DFT results

Crystal, Symmetry, Theory, Energy of formation [eV per atom]
LuSe2, P4/nmm, r2SCAN, -1.63
Na5O12Pu3, P-6, r2SCAN, -2.38
K3LiTi4O10, Cmcm, r2SCAN+rVV10, -2.98
AgBr3Rb, P2_1/c, r2SCAN, -1.01
Ca2MgP2, Pmc21, r2SCAN, -1.15
Cl2Cu3H6MgO6, P-3m1, r2SCAN+rVV10, -1.23
CdCl6Cs2Zn, Fm-3m, r2SCAN+rVV10, -1.84
B4SiV4, Immm, r2SCAN, -0.73
Hf(SO4)(TeO3), P3, r2SCAN+rVV10, -2.08
PtThBr, P4/nmm, r2SCAN+rVV10, -1.38
CePt3Al2, P6/mmm, PBE, -1.03
Ba8Ge3Mn13O40, P-1, r2SCAN+U, -2.25
Yb4Mg3Al, Im-3m, r2SCAN, -0.16
Ge2Hf3Rh3Sb, P-62m, r2SCAN, -0.86
B4MoTa2Ti3, Amm2, r2SCAN, -0.71
CuGaHf, P6_3/mmc, r2SCAN, -0.42